When RbCdSb [P4/nmm] (+1.2% biaxial strain in the (001) plane) is calculated with r2SCAN meta-GGA, the energy relative to the unstrained structure is 1.230 meV/atom and the mean biaxial stress (tension positive) is 0.537 GPa.
When ordered Mg0.5Cd0.5Se [R3m, No. 160] (under biaxial strain of +0.5% in the (10-10) plane) is calculated with RPBE, the energy relative to the unstrained structure is 0.288 meV/atom and the mean biaxial stress (tension positive) is 0.322 GPa.
We ran Tersoff (force field) on Ge5Si3 [P3m1] (-0.8% uniaxial strain along [11-20]) and found that its energy relative to the unstrained structure is 0.620 meV/atom and its σ (uniaxial, tension positive) is -1.146 GPa.
We ran PET-MAD-S 1.6+D3(BJ) (machine-learned potential) on Ga4InN6Y [Cm, No. 8] (under biaxial strain of +3.6% in the (010) plane) and found that its energy relative to the unstrained structure is 29.36 meV/atom and its mean biaxial stress (tension positive) is 10.06 GPa.